Computed values

According to transition-state theory on rev-vdW-DF2//r²SCAN+rVV10 (no better than guessing on published processes), the initial uptake of bis(ethylcyclopentadienyl)ruthenium after the inhibitor acetylacetone (enol) (100 Pa; a full layer wherever it stays) on bare Co(0001) versus methylated amorphous SiO₂ (a model of SiOCH), with 2.8 Si-CH₃ and 1.4 OH per nm² (precursor at 10 Pa) (remark: this method missed its lab check on sticking probabilities; first steps on ideal surfaces, not a film's selectivity; one patch of a glass that a learned potential made; the limits are for a further step that takes 1 s or no time; the slab may have a lower form; this approach missed its lab check on selectivity; uptake on Co(0001) may be too high; uptake on SiOCH may be too high) has a lower bound on the base-10 logarithm of the uptake rate on Co(0001) relative to SiOCH at 150 °C of -9.2 and an upper estimate of log10 of the uptake rate on Co(0001) relative to SiOCH at 150 °C of -6.3.